* NH3-assisted hydrolysis of the Si–Si bond in the silicon cluster model SiH(SiH3)(OH)-SiH3 in aqueous solution, 3 additional explicit H₂O, etchant at 1 mol L⁻¹, associative reaction path: LC-ωPBE-D3(BJ)/SMD//B3LYP-D4 (remark: this method missed its lab check) Gibbs free energy barrier at 25 °C (largest rise from the reactants or any preceding minimum) 66.2 kJ/mol, log10 of the per-bond transition state theory rate in s⁻¹ at 25 °C in 1 M etchant 1.2
* monoclinic HfO2 in P2_1/c, Mg-In pair (Mg_Hf–In_Hf), q = -1: r²SCAN Bader charge on a single O atom at 1.3 Å from the defect centre -1.36 e, Bader charge on a single O atom at 1.8 Å from the defect centre -0.74 e, Bader charge on a single O atom at 2.4 Å from the defect centre -1.29 e, Bader charge on a single O atom at 2.7 Å from the defect centre -1.38 e, Bader charge on a single O atom at 2.9 Å from the defect centre -1.34 e, q_Bader(O) for one atom 3.0 Å from the defect center (lower of 2 distinct values at this distance) -1.37 e
* clean Mo(110) surface, band of the rock of CH3 bonded to Mo and Si (mixed with the rock of CH3 bonded to Si; the highest in wavenumber of 3 such; one mode per cell) at the reacting site before the step Cl* + SiMe3* → SiMe3Cl (earlier: SiMe3Cl dissociates at its bond to Cl), lateral cell size 1.1 nm²: r2SCAN+rVV10 (remark: such values missed their lab check in r2SCAN+rVV10) harmonic wavenumber 849 cm^-1, harmonic wavenumber after deuteration (H → D) 685 cm^-1
* wurtzite ZnO in P6_3mc, N-Ga pair (N_O–Ga_Zn), minimum-energy configuration at every charge state: HSE (remark: not checked against measurements) ΔE^f (q = 0, hydrostatic, ΔV/V0 = -1.5%) -6 meV, ΔE^f (q = 0, hydrostatic, ΔV/V0 = +1.5%) 6 meV, change in defect formation energy at -2% biaxial strain in the (001) plane for charge state 0 -6 meV, change in defect formation energy at +2% biaxial strain in the (001) plane for charge state 0 18 meV, change in defect formation energy at -1% strain under uniaxial stress along [100] for charge state 0, most favorable orientation -2 meV, change in defect formation energy at +1% strain under uniaxial stress along [100] for charge state 0, most favorable orientation 2 meV
* amorphous GaZnO_x (Ga/Zn = 1/5), O atom (neighbours Ga at 1.89 Å (which has 4 O), Zn at 1.94 Å (4 O), Zn at 2.05 Å (4 O), Zn at 2.16 Å (4 O); 2.61 Å from the defect) at interstitial H (charge -1; as H on metal; nearest metals Zn at 1.7 Å, Zn at 2.0 Å, Zn at 2.4 Å, Zn at 2.5 Å and Zn at 2.9 Å): r²SCAN (remark: not checked against measurements; a learned potential made the glass; usually not the lowest form at this charge; without the cell's charged background, about 0.2 eV higher per unit of positive charge; with the core hole its sign may differ) O 1s binding energy shift in the initial-state approximation, relative to the O mean in the pristine film -0.13 eV, initial-state chemical shift of the O 1s XPS binding energy from the same atom's defect-free value -0.32 eV
* alpha-GaN, Zn-Mg pair (Zn_Ga–Mg_Ga), charge -1, spin 1/2, about C1 symmetry, nucleus: Zn with 4 N at 1.99 to 2.06 Å, part of the defect, 2.06 Å from the atom with the most spin: DD-PBE0 on HSE06 geometries (remark: the isotropic part lacks core polarization) isotropic part of the zinc-67 hyperfine coupling -42.2 MHz, ⁶⁷Zn anisotropic hyperfine constant b (A∥ = a + 2b) 7.11 MHz
* clean Ag(111) surface, band of the umbrella of CH3 bonded to Si (3 modes per cell) at the reacting site after the step SiMe3(NMe2) → SiMe3* + NMe2*, lateral cell size 1.2 nm²: GGA-PBEsol (remark: not checked against measurements; the product may have lower forms) absolute IR intensity A per cell (E-field perpendicular to the surface) 2.0 km/mol
* Ru in P6_3/mmc, ordered substitutional alloy with Pb occupying 1/16 of the Ru sites, cell formula Ru15Pb, SG P-6m2, charge 0, tensile axis [0001], other σij = 0: GGA-PBEsol true tensile stress at 15% strain 31.2 GPa, true tensile stress at 17.5% strain 30.0 GPa